bare W(110) surface, reaction HfI4 → HfI4* (between the inhibitors) at a full inhibitor layer of pyridine (bound by pyridine → C5H4N* + ½ H2; 4.7 per nm²), less one molecule per cell,, 1.48 nm² supercell, gas pressure 10 Pa | transition-state theory on r2SCAN+rVV10 (remark: not checked against measurements; from a constrained structure, not a true saddle; the inhibitors move aside, over an unknown barrier; the top may be a constrained point on the way into the layer; with estimated vibrations) | log10(A / s⁻¹) for the reaction from the adsorbed state at 250 °C: 13.1
bare Ru(0001) surface, reaction Ru(tmm)(CO)3 → Ru(tmm)(CO)3* (between the inhibitors; Ru(tmm)(CO)3 = tricarbonyl(trimethylenemethane)ruthenium) at a full inhibitor layer of FC6H4NH2 (bound by FC6H4NH2 → C6H5NF* + ½ H2; 2.5 per nm²), less one molecule per cell,, 1.57 nm² supercell, gas pressure 10 Pa | transition-state theory on r2SCAN+rVV10 (remark: not checked against measurements; from a constrained structure, not a true saddle; the top may be a constrained point on the way into the layer; with estimated vibrations) | log10(A / s⁻¹) for the reaction from the adsorbed state at 250 °C: 12.7 | log10 of the rate constant from the adsorbed state in s⁻¹ at 250 °C: 7.8
amorphous HfO2 with 6.7 OH/nm², reaction HfCl4 → HfCl3* + Cl* at a full inhibitor layer of CF3C2H4SH (bound by CF3C2H4SH + OH* → C3H4SF3* + H2O; 3.3 per nm²), 1.19 nm² supercell, gas pressure 10 Pa | transition-state theory on r2SCAN+rVV10 (remark: not checked against measurements; from a constrained structure, not a true saddle; one patch of a glass that a learned potential made; the top may be a constrained point on the way into the layer; with estimated vibrations) | log10(A / s⁻¹) for the reaction from the adsorbed state at 250 °C: 12.7 | log10 of the rate constant from the adsorbed state in s⁻¹ at 250 °C: 5.8
pristine (100) surface of TiN, reaction MoO2(acac)2 → C10H13MoO6* + H* (by C-H scission, on the surface's metal atoms; MoO2(acac)2 = bis(acetylacetonato)dioxomolybdenum) at a full inhibitor layer of aniline (bound by aniline → C6H6N* + ½ H2; 4.5 per nm²), less one molecule per cell,, 1.78 nm² supercell, gas pressure 10 Pa | transition-state theory on r2SCAN+rVV10 (remark: not checked against measurements; from a constrained structure, not a true saddle; its electronic state is in doubt; other bonds change too; with estimated vibrations) | log10(A / s⁻¹) for the reaction from the adsorbed state at 250 °C: 9.0 | log10 of the rate constant from the adsorbed state in s⁻¹ at 250 °C: 0.9
bare Cu(111) surface, reaction Si2Cl6 → Si(SiCl3)Cl2* + Cl* at a full inhibitor layer of aniline (bound by aniline → C6H6N* + ½ H2; 5.4 per nm²), 1.48 nm² supercell, gas pressure 10 Pa | transition-state theory on r2SCAN+rVV10 (remark: not checked against measurements; a surface atom is drawn up, over an unknown barrier; from a constrained structure, not a true saddle; its electronic state is in doubt; with estimated vibrations) | log10(A / s⁻¹) for the reaction from the adsorbed state at 400 °C: 13.0 | log10 of the rate constant from the adsorbed state in s⁻¹ at 400 °C: -10.0
SiOCH model surface of methylated a-SiO2 (2.8 Si-CH3/nm², 1.4 OH/nm²), reaction O-H* + SiH(NMe2)3 → O-SiH(NMe2)2* + HNMe2 (SiH(NMe2)3 = tris(dimethylamino)silane) at a full inhibitor layer of (dimethylamino)trimethylsilane (bound by SiMe3(NMe2) + H* → SiC3H9* + C2H7N; 0.7 per nm²), 1.45 nm² supercell, gas pressure 10 Pa | transition-state theory on r2SCAN+rVV10 (remark: not checked against measurements; one patch of a glass that a learned potential made; the slab may have a lower form; with estimated vibrations) | log10(A / s⁻¹) for the reaction from the adsorbed state at 250 °C: 11.1 | log10 of the rate constant from the adsorbed state in s⁻¹ at 250 °C: -8.5